cubic Na3Bi, pressurized to 2 GPa; DFT (LDA); mean atomic volume 24 A^3/atom
monoclinic Zn2Al3 (C2/m), biaxial ε∥ = +2%, (100) plane; DFT-PBEsol; a-axis lattice constant 9.069 angstrom; length of lattice vector b 2.860 angstrom; lattice parameter c 7.039 angstrom; mass per unit volume 4.454 g/cm3; mean NN distance 2.745 angstrom; minimum first-shell distance around Al 2.742 angstrom
tetragonal KMgAs (P4/nmm), with the lattice vectors of KMgSb; DFT-PBEsol; mean NN distance 3.064 angstrom; average distance from the As site to its 4 nearest neighbors 2.784 angstrom
tetragonal SnCdO2 (P4mm), pressurized to 6 GPa; HSE06@PBE; calculated band gap Eg 0.6 eV